1. tetragonal SeBr4 (I-42m): r2SCAN+D4 density ρ 3.76 g cm⁻³; vs lab value: SeBr4 (phase not stated): density 4.029 g/cm³